compound, space group, functional, volume-specific absorption cross-section σ_abs/V of a small sphere in H₂O (400–700 nm) [μm²/μm³], volume-specific absorption cross-section σ_abs/V of a small sphere in H₂O (700–1350 nm) [μm²/μm³]
CuGa, C2/m, DFT (r2SCAN), 11, 3.9
La-Co-In compound La3CoIn, P63/mmc, DFT (r2SCAN), 15, 4.1
YMg5Pt6, P2/m, DFT (r2SCAN), 19, 4.5
Ba-Mg-In-Sn compound BaMgIn2Sn, Imm2, DFT (r2SCAN), 13, 5.1